First-principles data

At the HSE12s level, PdNiCaSi2 (#119) shows a lowest optical-branch frequency at the BZ center (negative for an imaginary mode) of 128.1 cm⁻¹.
At the HSE06 level, Au3Mg2Sb (#164) shows a calculated band gap of 0.00 eV.
At the r2SCAN level, GaTi2HfB (#123) shows a calculated band gap of 0.00 eV.
At the LDA level, In5AlP4As2 (P3m1) (remark: doubtful: the gap is so narrow that the bands may be inverted) shows an electron effective mass m* of 0.03 m0.
According to GFN1-xTB (tight binding), Si3CGe2 (#119) (-1.2% [110] uniaxial strain) has a lowest optical-branch frequency at the BZ center (negative for an imaginary mode) of 85.87 cm⁻¹.
According to PET-MAD-S 1.6 (machine-learned potential), VRu2Zn (P4/mmm) (-0.5% uniaxial strain along [110]) has a strain-induced change in total energy of 0.309 meV/atom and a longitudinal stress in uniaxial tension (+) or compression (−) of -1.363 GPa.
At the HISS level, SnIn6ZnN8 (#111) shows a calculated band gap of 1.10 eV.
At the PET-OMat-S (machine-learned potential) level, RhIr2Fe (#119) (at a pressure of 4 GPa) shows a volume of 13.2 A^3/atom.
According to HSE06, SnAu2Ba2 (#71) has a volume of 30.6 A^3/atom.
According to PBEsol, CuSc2Mg (#123) (remark: without LO-TO splitting) has a top zone-centre optical mode of 243 cm⁻¹.
According to r2SCAN, YRhCuSi2 (I-4m2) (on the lattice of YAuCuSi2) has a DOS within ~0.2 eV of EF of 0.589 states/eV per atom, a direction-averaged ωp of 4.765 eV, a bare in-plane plasma frequency ωp,ab of 4.157 eV, a Drude plasma energy ħω_p along the c axis of 5.792 eV, a direction-averaged resistivity scaling figure of merit (ρ0λ) of 11.35 10⁻¹⁶ Ω m² and an ab-plane ρ × λ of 14.29 10⁻¹⁶ Ω m².
At the MACE-MPA-0 (machine-learned potential) level, NiTiHf2 (#99) shows a c44 of 47.83 GPa, a Poisson's ratio (Voigt–Reuss–Hill average) of 0.350, a polycrystalline P-wave velocity of 3.942 km s⁻¹, an isotropic aggregate VS of 1.891 km s⁻¹ and a θD from the mean sound velocity of 242.9 K.
At the DD-r²SCANH level, Sn3HfO8 (#115) shows a calculated band gap of 5.25 eV.
According to PBEsol, MgPbO2 (#62) (at a pressure of 8 GPa) has a calculated band gap of 1.75 eV.
Experimentally, Ga2O3 (phase not stated) has a band gap of 4.8 eV (native surface oxide on Ga). According to HSE06, gallium sesquioxide (Ga2O3) (#148) has a calculated band gap of 4.61 eV.
According to SevenNet-l3i5 (machine-learned potential), Y6TeO12 (R-3) has a formation energy per atom of -3.11 eV atom⁻¹.
According to LDA (VWN), Ag3Zn (I4/mmm) has a DOS within ~0.2 eV of EF of 0.277 states/eV per atom and a Fermi velocity averaged over the Fermi surface of 13.19 10⁵ m/s.
According to LDA, AlGa2Y4 (#166) has a formation energy per atom of -0.45 eV atom⁻¹.
At the r2SCAN level, HfS2 (I4/m) shows a volume of 26.3 A^3/atom.
According to HSE12s+SOC, SnMoS4 (Amm2) has a calculated band gap of 0.00 eV.
At the PBEsol0+SOC level, ordered Cu2ZrSe1.5S1.5 (#8) shows a volume of 19.5 A^3/atom.
At the PBEsol level, Tl3RbSi2Se6 (#1) shows a polycrystalline P-wave velocity of 2.111 km s⁻¹, an isotropic aggregate VS of 1.126 km s⁻¹ and a θD from the mean sound velocity of 121.6 K.
According to r²SCAN+D3(BJ)-ATM, MgBeZn2Te4 (P3m1) has a formation energy per atom of -0.59 eV atom⁻¹.
According to LDA, Al3GaN3As (#156) has a DOS within ~0.2 eV of EF of 0.163 states/eV per atom.